manganese(II) iodide (MnI₂) in C2/m by rev-vdW-DF2 -> ⟨dNN⟩ (I site, 3-fold coordination) 2.883 Å